Calculated properties

crystal, space group, method, result
La5Al2Ge, I4/mcm, DFT (r2SCAN), η of the EFG at Al 0.33
Ga5Ir6Mg, "Cmmm, no. 65", DFT (r2SCAN), η of the EFG at Mg 0.04
Pt3Rh3B2, "Cmcm, no. 63", DFT (r2SCAN), η of the EFG at B 0.07
AuPd4Mo, "Pmmm, no. 47", DFT (r2SCAN), η of the EFG at Mo 0.15; principal EFG component V_zz at the Au site 2.45 ×10²¹ V/m²; η of the EFG at Au 0.10
PtRh2Co, "P4/mmm, no. 123", DFT (r2SCAN), η of the EFG at Rh 0.64
Sr2CaPd6Pt3, R-3m, DFT (r2SCAN), η of the EFG at Pd 0.19
ZnAg2Pt5B2, "P4/mbm, no. 127", DFT (r2SCAN), η of the EFG at Ag 0.15
LaMgPtAl, Cmc21, DFT (r2SCAN), η of the EFG at La 0.09